Simulation summary

formula; space group; case; functional; remark; result
CaAuAs; P6_3/mmc; +2% biaxial (10-10) strain at constant perpendicular cell length; PBE+D3(BJ); -; computed band gap 0.00 eV
karrooite (MgTi2O5); -; biaxial ε∥ = -1%, (100) plane; GFN1-xTB (tight binding); doubtful; mean electron effective mass 2.28 electron masses
CuFeH4; Cmmm; -; DFT (PBE); -; net magnetic moment 0.29 μB per atom
NbWTi2O8; Imm2; -; DFT (r2SCAN); -; density of states within about 0.4 eV of the Fermi level 0.583 states/eV per atom